DFT results

Within DFT-r2SCAN, a neutral vacant sulfur site (VS) (site 4 of 4) in Sn4S4Se3Te [Pm, No. 6] (24-atom supercell) is found to have a density of states within about 0.4 eV of the Fermi level of 0.089 states/eV per atom.

A neutral vacant nitrogen site (VN) in InZr4N2 [Cmcm, No. 63] (28-atom host supercell, chemical potentials taken from the elemental phases) was studied in DFT-r2SCAN, where its formation energy equals 4.29 eV.

Within DFT-r2SCAN, Al3ZnSr2 [Cm, No. 8] is found to have a lattice constant a of 11.14 Å, a lattice constant b of 4.715 Å, a lattice constant c of 7.869 Å, a density of 3.609 g/cm³, a mean distance to the nearest neighbour of 2.906 Å and a β of the conventional cell of 134.3 °.

Y25Sb5Se18Cl2 [P1, No. 1] (mid pair) was studied in DFT-r2SCAN, where its density of states within about 0.4 eV of the Fermi level equals 0.478 states/eV per atom.

Within SevenNet-0 (machine-learned potential), the (10-10) surface of Ta2RuAl3 [P63/mmc] (13.3 Å film) is found to have a surface energy of 1.68 J/m².

Within DFT-r2SCAN, a neutral As vacancy in Al5PAsSb3 [R3m] (40-atom cell) is found to have a mean outward shift of the defect site's first shell of neighbours of -0.347 Å and a largest shift of a host atom of 1.007 Å.

Within r²SCAN+D3(BJ), an atomically thin sheet of Re2Mo3S10 [Cm, No. 8] (number of layers: 2) is found to have an electron affinity of 4.42 eV.

InRuZr6Si [P-6, No. 174] was studied in r²SCAN+SOC, where its volume equals 20.9 Å³ per atom.

Within DFT-PBEsol, SrCuNiF6 [C2] (remark: without LO-TO splitting) is found to have a highest zone-center phonon frequency of 458 cm⁻¹.

Within HISS, a (11-20)-oriented surface of CoIr [P-6m2, No. 187] (thickness t = 6.6 Å) (remark: doubtful) is found to have a work function of 4.55 eV.

Within AM05, Y2ZrO5 [C2/c] is found to have a computed widest gap near the Fermi level of 4.203 eV and a computed gap between filled and empty levels of 4.203 eV.

Within DFT-r2SCAN, Ni substituting for Co (next to 8 Si) in MoCo3Si5 [I-4m2] (1 in 12) is found to have a density of states within about 0.4 eV of the Fermi level of 0.244 states/eV per atom.

Within DFT-r2SCAN, a (10-11)-oriented surface of Pt6Co7 [R-3m, No. 166] (thickness t = 12.1 Å) is found to have a work function of 4.89 eV.

HfTiSnS6 [Cm] was studied in rVV10, where its formation energy equals -1.17 eV per atom.

AlY2CaO [P4/mmm, No. 123] was studied in DFT-PBEsol, where its bulk modulus equals 80 GPa.

A (10-10)-oriented surface of Ga2Cu3Sc [P6_3/mmc, No. 194] (thickness t = 3.6 Å) was studied in DFT-HSE06 (remark: doubtful), where its density of states within about 0.2 eV of the Fermi level equals 0.473 states/eV per atom.

A (100)-oriented surface of Ag3CsSe2 [C2/m, No. 12] (thickness t = 22.8 Å) was studied in DFT-HSE06, where its electron affinity equals 3.35 eV.

A (11-20) slab of CrMgRbBr6 (around 10 angstroms thick, outermost bromine swapped out for chlorine) was studied in WC, where its net magnetic moment equals 0.33 μB per atom.

The (110) surface of Fr4HfTe4 [I-42m] (10.9 Å film) was studied in DFT-r2SCAN, where its mean distance to the nearest neighbour equals 3.245 Å, its distance between the film's outermost nuclei equals 10.21 Å and its shortest distance between two atoms equals 2.687 Å.

A (001)-oriented surface of ordered Sn0.75Ge0.25O2 [Immm, No. 71] (thickness t = 10.0 Å) was studied in MACE-MPA-0 (machine-learned potential), where its surface energy equals 1.04 J/m².

A (11-20)-oriented surface of CoLa2Si [R3m, No. 160] (thickness t = 8.1 Å) was studied in DFT (LDA) (remark: doubtful: it includes the strain energy of another functional's geometry), where its surface energy equals 1.09 J/m².

A neutral vacant magnesium site (VMg) (next to 1 Ga, 3 Mg and 12 Zn) in GaZn8Mg3 [Cm, No. 8] (36-atom host supercell, chemical potentials taken from the elemental phases) was studied in PET-OMAD-S (machine-learned potential), where its formation energy equals 1.00 eV.

Within MACE-MPA-0 (machine-learned potential), a neutral In vacancy (12-fold site) in CaPt2In7 [I4/mmm] (30-atom cell, from the pure elements) is found to have a formation energy of 1.00 eV.

A neutral Ge vacancy (site 1 of 2) in Zr2Ge [P31m] (27-atom cell) was studied in DFT-r2SCAN, where its density of states within about 0.4 eV of the Fermi level equals 0.799 states/eV per atom.

Within DFT-HSE06, an atomically thin sheet of MnTe2S6 [C2/m, No. 12] (number of layers: 2) is found to have a largest spin moment on one atom of 3.414 μB.

Al2Ni [C2/m, No. 12] was studied in DFT-r2SCAN, where its shortest distance between two atoms equals 2.446 Å.

An atomically thin sheet of AsSeCl [P3m1, No. 156] (1 monolayer) was studied in PBEsol+D3(BJ)+SOC, where its hole mass (harmonic mean over directions) equals 0.745 m_e.

Within DFT-PBEsol, NiPt2Cs2Se4 [Fmmm, No. 69] (remark: without LO-TO splitting) is found to have a highest zone-center phonon frequency of 298 cm⁻¹.

AlB3As4 [R3m, No. 160] was studied in DFT-r2SCAN, where its lattice constant a equals 3.525 Å, its lattice constant c equals 35.33 Å, its density equals 4.707 g/cm³, its mean distance to the nearest neighbour equals 2.111 Å and its shortest distance between two atoms equals 2.072 Å.

Zinc-site lithium (LiZn) (site 3 of 3) in Zn3Sr [C2/m, No. 12] (substitution level 1/27) was studied in DFT-r2SCAN, where its substitution energy equals 0.17 eV.

A neutral vacant nickel site (VNi) (site 3 of 3) in Ni7Nb [P-6m2, No. 187] (24-atom supercell) was studied in DFT-PBEsol (remark: doubtful: the average over energy may be far from the value at the Fermi level itself, and can even change the other way), where its density of states within about 0.4 eV of the Fermi level equals 1.399 states/eV per atom.

Within rVV10, PtSn2Se6 [C2/m, No. 12] is found to have a formation energy of -0.34 eV per atom.